Computed values

HSE06 predicts that the (110) surface of MgMnRhPt in F-43m, no. 216 (8.6 Å thick) has a density of states within about 0.2 eV of the Fermi energy of 0.250 states/eV per atom, a DOS spin polarization near EF of -19.90 % and a maximum spin magnetic moment on a single atom of 4.395 Bohr magnetons.
HSE06 gives a Mn-on-Re substitution (MnRe) in BaReF6 in R-3m, no. 166 (1 out of 8) a calculated E_LUMO − E_HOMO of 2.161 eV, a total spin magnetic moment of the cell of 24 Bohr magnetons and a maximum spin magnetic moment on a single atom of 2.682 Bohr magnetons.
PBEsol gives BeCN2 in I-4m2 a mean atomic volume of 9.4 Å^3/atom.
LDA predicts that a neutral Au-on-Fe antisite (AuFe) in Sc2FeAu in P4/mmm, no. 123 (supercell size: 32 atoms) has a density of states within about 0.4 eV of the Fermi energy of 0.689 states/eV per atom.
MACE-MPA-0 (machine-learned potential) predicts that a neutral Zr-on-Li antisite (site 1 of 2) in Li2MnZrSe4 in P2/m (32-atom cell, from the pure elements) (remark: not the ground state) has an energy of formation of 0.43 eV.
r2SCAN+D3(BJ)-ATM predicts that Cd4HgTe5 in I-4m2 has an effective mass of electrons of 0.07 m₀.
SevenNet-l3i5 (machine-learned potential) predicts that a neutral Pd-site vacancy (VPd) (next to 8 Pd and 4 Sr) in SrTiPd6 in P4/mmm, no. 123 (32-atom supercell, elemental reference states) has an energy of formation of 0.49 eV.
HSE06 predicts that a neutral Br-site vacancy (VBr) in RbBrCl2 in P6_3/mmc, no. 194 (supercell size: 32 atoms) has a calculated max. energy gap near EF of 2.681 eV, a calculated E_LUMO − E_HOMO of 1.007 eV, a total spin magnetic moment of the cell of 1 Bohr magnetons and a maximum spin magnetic moment on a single atom of 0.436 Bohr magnetons.